DFT results

Task: estimate the PBEsol result for Rb2Ca2Cl5Br (Cmmm) (on the lattice of Cs2Ca2Cl5Br) (remark: without LO-TO splitting).
Answer: highest Γ-point phonon frequency 267 cm-1

Q: What does PBE give for trigonal Ga₅AlN₅P (P3m1, No. 156) (biaxially strained by +3% in the (0001) plane)?
A: The density of states within about 0.4 eV of the Fermi energy is 0.040 states/eV per atom, the strain-induced change in total energy is 21.58 meV atom⁻¹ and the avg. in-plane stress (+ = tension) is 8.504 GPa.